La3GaAl4O12 (Cm, No. 8) / HSE06 / avg. distance from La to its 7 NNs: 2.537 Å / avg. distance from Ga to its 7 NNs: 2.397 Å